Calculated properties

Crystal & System & Theory & Minimum optical phonon frequency ω$_{min}$ at the Γ point (imaginary modes negative) [1/cm] \\
\hline
ordered GaSe$_{0.5}$S$_{0.5}$ & freestanding sheet & PET-MAD-S 1.6 (machine-learned potential) & 62.64 \\